{"formula": "Al1 Pd3", "sg": "P4/mbm", "case": "neutral vacant palladium site (13-fold site), 32-atom cell", "xc": "DFT-PBEsol", "N(E) within ~0.4 eV of E_F [states/eV per atom]": 0.582}
{"formula": "Fe3 Mn13", "sg": "Amm2", "xc": "DFT-r2SCAN", "remark": "doubtful: two programs disagree under PBEsol", "N(E) within ~0.4 eV of E_F [states/eV per atom]": 0.698}
{"formula": "Ag1 Au9 Cu2", "sg": "Cmmm", "xc": "DFT-PBEsol", "N(E) within ~0.4 eV of E_F [states/eV per atom]": 0.272, "Γ-point frequency of the computational cell's topmost phonon branch [cm⁻¹]": 188.9, "excess enthalpy over a mechanical mixture of P4/mmm Au₃Cu and P4/mmm Au₃Ag [meV atom⁻¹]": 17.48}
{"formula": "Ge1 I1 La1", "sg": "P-3m1", "xc": "r2SCAN-L", "N(E) within ~0.4 eV of E_F [states/eV per atom]": 0.310}
{"formula": "Au1 Ni3 Sb8", "sg": "R-3", "xc": "DFT-r2SCAN", "N(E) within ~0.4 eV of E_F [states/eV per atom]": 0.370}
{"formula": "Cu1 Ir2 Zr1", "sg": "P4/mmm", "case": "iridium-site gold, 12.5% Au", "xc": "DFT-PBEsol", "N(E) within ~0.4 eV of E_F [states/eV per atom]": 0.484}
{"formula": "Mo1 Te8 Ti1 W2", "sg": "P1", "xc": "DFT-HSE06", "N(E) within ~0.4 eV of E_F [states/eV per atom]": 0.314}
{"formula": "Sn3 Zn1 Zr5", "sg": "P6₃/mcm", "case": "tin-site gallium, 1 in 12", "xc": "DFT-PBEsol", "N(E) within ~0.4 eV of E_F [states/eV per atom]": 0.737}